Computed values

We ran r²SCAN on Zr3Ti2Rh3 (Immm) and found that its titanium electric field gradient (Vzz) is -2.00 ×10²¹ V/m², its asymmetry parameter η of the Ti EFG tensor is 0.08, its Ti quadrupolar coupling magnitude is 11.9 MHz and its maximum titanium nuclear quadrupole resonance (NQR) frequency is 2.55 MHz.